We ran B2GP-PLYP-D3(BJ)//ωB97X-D3(BJ) on the gas-phase ion-pair formation e⁻ + Zr(NMe2)2 → Zr(NMe2)⁺ (rearranged) + NMe2⁻ + e⁻ (remark: not checked against measurements; a ground state's spin is unsure) and found that its thermochemical threshold energy at 0 K is 9.05 eV. We ran r²SCAN-D4//ωB97X-D3(BJ) on the gas-phase dissociative ionization e⁻ + Si(OtBu)3 → Si(OtBu)2 + OtBu⁺ (rearranged) + 2 e⁻ (remark: not checked against measurements) and found that its thermochemical threshold energy at 0 K is 9.01 eV. When the gas-phase dissociative electron attachment e⁻ + GaMe2I → GaMeI⁻ + CH3 is calculated with PBE0-D3(BJ)//ωB97X-D3(BJ) (remark: not checked against measurements), the thermochemical threshold energy at 0 K is 1.04 eV. We ran ωB97M-V//ωB97X-D3(BJ) on the reaction TiCl3(O2CH)(g) + e⁻ → TiCl2(O2CH)⁺(g) + Cl(g) + 2e⁻ (remark: not checked against measurements) and found that its thermochemical threshold energy at 0 K is 11.50 eV.